DFT results

Formula  Space group  Functional  Remark  Lowest photon energy with direct absorption coefficient α_dir ≥ 1 μm⁻¹ [eV]  Calculated blueshift of the absorption onset from the bandgap [eV]  Lowest photon energy with direct absorption coefficient α_dir ≥ 10 μm⁻¹ [eV]  α_dir(589 nm) [per μm]  Ideal PCE at 0.5 μm absorber thickness (direct transitions only) [%]
GaNpBr4  Imma  r2SCAN+rVV10 shifted to the HSE06 gap  -  3.17  0.20  3.25  0.00  3.0
Er3SiO4(SeO3)2F  Pnna, no. 52  r2SCAN shifted to the HSE06 gap  4f levels left out  5.80  0.03  5.97  0.00  0.0